DFT results

Q: What does PET-OMat-S (machine-learned potential) give for Cd₅SSe₄ in R3m, No. 160 (remark: without LO-TO splitting)?
A: The highest optical phonon frequency at Γ is 258 cm^-1.

Q: What does GGA-PBEsol give for Cu₃Mo₃Pt₂ in P4̄m2, No. 115?
A: The elastic stiffness constant C33 is 330.9 GPa, the elastic stiffness constant C44 is 116.4 GPa, the Voigt-Reuss-Hill Poisson ratio ν_VRH is 0.342, the polycrystalline longitudinal sound velocity is 5.243 km s⁻¹, the transverse wave speed cT in a polycrystalline solid is 2.567 km s⁻¹ and the elastic Debye temperature θD is 357.4 K.

Task: estimate the mBEEF result for CdRh₂Sn₃ in Fmmm, No. 69.
Answer: enthalpy of formation -0.3 eV/atom

Q: What does r²SCAN give for AuHfPdPt in I4̄m2, No. 119?
A: The density is 16.96 g/cc, the average nearest-neighbor distance is 2.857 Å, the lattice constant a is 4.058 Å, the cell parameter along the c axis is 8.048 Å and the mean distance d_avg of the 12 nearest atoms from the Au site is 2.861 Å.

Q: What does PET-OMAD-S (machine-learned potential) give for Fe₃La₂Si₆Y in C2/m, No. 12 ([100]–[010] shear strain: +1.12%)?
A: The E_strain is 0.110 meV/atom and the shear stress is 0.497 GPa.

Q: What does HSE06+BSE give for ilmenite-type MgGeO3 in R-3 (-2% uniaxial strain along [0001])?
A: The refractive index at 589 nm including excitonic effects is 1.907.
Experimentally, unstrained MgGeO3 (phase not stated) has a refractive index of 1.741 (at 589 nm, least principal value).

Q: What does MS-B86bl give for Cu₃GaO₆Sc₂ in C2/m, No. 12?
A: The average volume per atom is 13 A^3/atom.

Q: What does PET-MAD-S 1.6 (machine-learned potential) give for Ge₄Si₂Ti₃ in C222, No. 21?
A: The lowest optical-branch frequency at the BZ center (negative for an imaginary mode) is 105.3 cm^-1.